First-principles data

Compound	Space group	System	Functional	Surface energy [J/m2]
K<sub>2</sub>HOBr(100) slab	P2<sub>1</sub>/m	slab thickness = 6.3 Å	PET-MAD-S 1.6 (machine-learned potential)	0.22